Simulation summary

Crystal  Space group  Case  Method  D(E) averaged from about 0.2 eV below to about 0.2 eV above E_F [states/eV per atom]  Mean carrier speed at the Fermi energy [10⁵ m/s]  Energy relative to the unstrained structure [meV/atom]  Direction-averaged in-plane stress σ_ip (positive for tension) [GPa]
tetragonal PtTa  P4/nmm  ε_biax = -1.5% in the (100) plane  r²SCAN  0.439  5.899  6.126  -3.727